First-principles data

crystal  symmetry  case  functional  result
ZnPtC3N3  P21/m  -  r²SCAN  calculated band gap 1.0 eV
Ni5Ca  P6/mmm  -  r²SCAN  formation enthalpy -0.1 eV per atom
Co2ScB2  I4/mmm  -  r²SCAN  formation enthalpy -0.6 eV per atom
AuPO3  Ima2  element: Au  PBEsol, harmonic  PBEsol frequency of the lowest zone-center optical mode (imaginary given as negative) 35 cm^-1; PBEsol wavenumber of the highest mode at q = 0 with no LO-TO correction 1155 cm^-1; PBEsol-calculated frequency of the lowest-lying cell-doubling phonon (negative for an unstable mode) -2 cm^-1; maximum lattice vibrational frequency at the PBEsol level 1173 cm^-1
MnKO2  Pmmn  transition: Néel  r²SCAN+U+rVV10 fit to orders, Monte Carlo  Néel point from a spin-model fit to magnetic orders 77 K
Sn2BF7  Ima2  -  r²SCAN+rVV10  magnetic moment per atom 0.0 μB/atom
LiRaIr  P63/mmc  -  r²SCAN  magnetic moment per atom 0.0 μB/atom
Sn7Mg  I4/mmm  -  PBE  formation enthalpy 0.0 eV per atom
Ta4O7Cl5  Cmmm  -  r²SCAN  magnetic moment per atom 0.0 μB/atom
Pt3Tc  Pm-3m  -  r²SCAN  mass density 18.49 g/cc; cohesive energy per atom 5.87 eV per atom; N(E_F) 0.87 per eV per atom
IrUSi  Pnma  -  r²SCAN  magnetic moment per atom 0.0 μB/atom
ScLiSiO4  Cmcm  -  HSE06  calculated band gap 5.2 eV